Calculated properties

compound & space group & case & functional & remark & result \\
\hline
tetragonal CsRbPtH$_4$ & I-4m2 & - & HSE06 & - & calculated smallest valence-to-conduction band gap at the same k-point 3.687 eV \\
SiO2 & Cc & -0.75% biaxial strain in the (001) plane & Tersoff (force field) & - & ΔE vs. the undeformed cell 0.773 meV atom⁻¹; average in-plane normal stress (+ tensile, − compressive) -1.049 GPa \\
monoclinic Ru$_3$Ir$_3$Co & Cm & parallel magnetic moments & GGA-PBEsol & - & V/N 13.3 Å³/atom \\
cubic W$_2$MoNi & Fm-3m & - & BEEF-vdW & - & E$_f$ 0.26 eV/atom \\
monoclinic Pb$_2$MgSn$_3$S$_6$ & C2/m & - & r²SCAN & doubtful & electron band mass 0.18 m0 \\
D019 WIr3 & P63/mmc & +6.75% shear strain between [11-20] and [1-100] & HSE06 & - & density of electronic states g(E) within roughly 0.2 eV on either side of the Fermi level 0.435 states/eV per atom \\
monoclinic AuTlI$_4$ & C2/m & - & GGA-PBEsol & - & threshold energy for strong absorption (10 per micrometer) 1.069 eV; reflectance R at λ = 589 nm 25.81 %; refractive index at 589 nm 1.971; k at 589 nm 1.341; refractive index at 193 nm 1.281; k at 193 nm 1.310 \\
rhombohedral Cr$_2$Co$_3$Sn$_2$ & R3m & - & PBEsol+DMFT & - & largest paramagnetic-state d-shell local moment at long times 3.308 μB; largest instantaneous d-shell moment m$_{inst}$ 3.609 μB \\